Calculated properties

Formula; System; Method; Remark; Smallest W-Rh spacing around the W solute [Å]; Bader charge on the W solute atom [e]; Magnetic moment of the W solute (Hirshfeld) [Bohr magnetons]; Tungsten solute atomic volume from Voronoi analysis [Å³]
interfacial W at coincident Rh(111)/w-AlN(0001̄) (N-terminated); lowest-energy site, one solute atom per 0.75 nm², 4:3 surface unit cell match, twist angle 30°, AlN strain -0.1% and -0.1%; r²SCAN; an idealized interface, with no sites tried inside the AlN; 2.57; 1.21; 0.00; 13.4